fluorite-type nickel disilicide, P replacing Ni
functional: r²SCAN
remark: not checked against measurements
isotropic elastic dipole (positive for lattice expansion): 9.6 eV